Simulation summary

L12 Pd3Ti (Pm-3m, cubic), vanadium at the titanium position, substituted fraction x = 1/8 / TM (remark: doubtful: it includes the strain energy of another functional's geometry) / substitutional energy 1.43 eV
(001)-oriented Mo6Ta5W surface (Immm, orthorhombic), 6.8 Å slab / DFT (PBEsol) / work function Φ 4.72 eV
Fr2RbLuF6 (Fm-3m) / r2SCAN meta-GGA (remark: doubtful: two programs disagree under PBEsol) / orientationally averaged effective hole mass (harmonic average) 8.407 mₑ
(010)-oriented CdCu2GeS3Te surface (Cm, monoclinic), 4.0 Å slab / HISS+SOC / computed band gap Eg 2.68 eV